PBE0-D3(BJ)//ωB97X-D3(BJ) gives the gas-phase EI fragmentation pathway IrCl₃Br + e⁻ → IrCl₂Br + Cl⁺ + 2e⁻ (remark: not checked against measurements; a ground state's spin is unsure) a thermodynamic energy threshold E_thr at 0 K of 15.29 eV.
r2SCAN+rVV10 gives Re single atom on pristine 2D hexagonal bilayer SiO₂, free-standing (in its adsorbed configuration) (remark: this method missed its lab check) an out-of-plane distance from the centre plane of the sheet of 4.98 Å.
HSE06 on r2SCAN geometries gives an O atom (bonded to 3 Ga; 2.89 Å from the defect) at an O vacancy holding one H (charge +1; as H on metal; the missing O was bonded to 3 In and 1 Ga; nearest metals Ga at 1.9 Å, In at 2.5 Å, In at 2.5 Å, In at 2.6 Å and Ga at 3.3 Å) in low-density a-InGaZnO₄ (ρ = 5.53 g/cm³) (remark: such values missed their lab check; a learned potential made the glass) a ¹⁷O quadrupole coupling constant (C_Q) of 6.21 MHz.
HSE06 ΔSCF on r2SCAN+rVV10 geometries predicts that a C atom (bonded to 3 H and N; one of 3 alike) of intact adsorbed Hf(NEtMe)4 on surface-hydroxylated m-HfO₂(1̄11) (2.3 OH_t and 2.3 OH_br per nm²) (θ = 0.76 nm⁻²) (remark: its lab check passed, but had no case like this) has a C 1s binding energy (referenced to the vacuum level of the adsorbate-free surface, calibrated to one measured line) of 290.24 eV.